DFT results

Within PBE0@PBE, the (010) facet of orthorhombic SrLiSb [Pnma] (thickness t = 4.7 Å) is found to have an electron affinity of 1.98 eV. Within DFT-PBE, the (110) facet of silver (thickness t = 5.7 Å) (remark: doubtful: it includes the strain energy of another functional's geometry) is found to have a surface formation energy of 0.86 J m-2. Measurements on Ag (Fm-3m) find a mean surface energy of 1.14 J/m² (crystal-vapour). The (110) facet of gallium phosphide (thickness t = 11.5 Å) was studied in PW91, where its surface formation energy equals 0.75 J m-2. In experiments on the (110) surface of GaP (F-43m), the surface energy is 0.94 J/m² ((110) face, fracture energy, fracture experiments). Within DFT-PBE, the (001) facet of monoclinic MoWC [P2_1/c] (thickness t = 12.1 Å) is found to have an electronic DOS in a window of about ±0.2 eV centered on the Fermi energy of 0.576 states/eV per atom.